First-principles data

| compound | space group | functional | result |
|---|---|---|---|
| Cu2ZnGeSeS3 | Cm, no. 8 | PBEsol | volume 18.9 Å³ per atom |
| Pd4Mg3In5 | P-43m, no. 215 | OFR2 | calculated energy gap 0.00 eV |